[ωB97M-V/SMD//B3LYP-D4] fourth transition state in the aqueous cleavage of the Si-O bond of Si(NH2)3-OSiH3 (a cluster model of silicon oxynitride) by two HF, 3 further explicit waters, etchant at 1 mol/L, its parts already together, associative path; at this point: Si-O breaks: bond order (Wiberg) of the Si–O linkage to the departing fragment = 0.10, intrinsic atomic orbital partial charge on the central silicon atom = 1.89 e, IAO charge on the leaving O = -1.06 e
[ωB97M-V/SMD//B3LYP-D4] intermediate in the aqueous cleavage of the Si-O bond of Si(OH)F2-OH by HO2⁻ (keeping its O-O bond), 3 further explicit waters, etchant at 1 mol/L, associative path; at this point: adduct: bond order (Wiberg) of the Si–O linkage to the departing fragment = 0.70, intrinsic atomic orbital partial charge on the central silicon atom = 1.95 e, IAO charge on the leaving O = -0.93 e
[ωB97M-V/SMD//B3LYP-D4] second activated complex formed when an aqueous HF2⁻ ion cleaves the silicon–oxygen bond of the SiO2 model compound Si(OSiH3)(OH)2-OSiH3, 1 further explicit water, etchant at 1 mol/L, associative path; at this point: Si-O breaks and H transfer: bond order (Wiberg) of the Si–O linkage to the departing fragment = 0.35, intrinsic atomic orbital partial charge on the central silicon atom = 1.92 e, IAO charge on the leaving O = -0.90 e
[ωB97M-V/SMD//B3LYP-D4] fourth transition state in the aqueous cleavage of the Si-O bond of Si(OH)2F-OSi(OH)3 (a cluster model of SiO2) by HF, 1 further explicit water, etchant at 1 mol/L, associative path; at this point: Si-O breaks: bond order (Wiberg) of the Si–O linkage to the departing fragment = 0.22, intrinsic atomic orbital partial charge on the central silicon atom = 2.02 e, IAO charge on the leaving O = -0.88 e
[ωB97M-V/SMD//B3LYP-D4] the second transition state in the aqueous cleavage of the Si-N bond of Si(NH2)3-NHSi(OH)3 (a cluster model of silicon nitride) by HF with H3O⁺, 3 further explicit waters, etchant at 1 mol/L, its parts already together, associative path; at this point: Si-O forms: WBI of the forming Si–O bond = 0.18
[ωB97M-V/SMD//B3LYP-D4] the second transition state in the aqueous cleavage of the Si-O bond of Si(OSiH3)2(OH)-OH (a cluster model of SiO2) by water (helped by H3PO4), 3 further explicit waters, etchant at 1 mol/L, associative path; at this point: Si-O breaks and 2 H transfers: bond order (Wiberg) of the Si–O linkage to the departing fragment = 0.48, intrinsic atomic orbital partial charge on the central silicon atom = 1.89 e, IAO charge on the leaving O = -0.77 e